Formula, Space group, Case, Functional, Remark, Result
Ba2PdS, R-3m, on the lattice of Ba2PdSe, r2SCAN, -, shear modulus (Hill average) 18.01 GPa; Young's modulus (Hill average) 44.77 GPa; elastic constant C11 51.61 GPa; elastic constant C12 15.77 GPa; elastic constant C13 18.62 GPa
tetragonal Ag₂CdSnTe₄, I4̄2m, "+2% strain along [001], no Poisson relaxation", r2SCAN, -, mean distance to the nearest neighbour 2.812 Å; shortest distance from Ag to its first shell of neighbours 2.800 Å; longest distance from Ag to its first shell of neighbours 2.800 Å
CrCu7, Fm-3m, -, MACE-MPA-0 (machine-learned potential), -, lowest optical phonon at the zone centre (negative if imaginary) 86.47 cm⁻¹
monoclinic La₂Fe₂SiGe₃, Cm, -, PBEsol, -, volume 18.4 Å³/atom
tetragonal SrCoCuGa₂, P4/mmm, -, LDA, -, density of states within about 0.2 eV of the Fermi level 0.414 states/eV per atom
tetragonal BaIn₂Te₄, I422, -, PBEsol, -, electron effective mass 0.21 m_e
orthorhombic CrCu₃, Pmmn, -, r2SCAN, not the ground state; doubtful: it includes the strain energy of another functional's geometry, formation energy 0.17 eV/atom
hexagonal LaPd₂Ga, P6₃/mmc, -, PBEsol+DMFT, -, calculated band gap 0.00 eV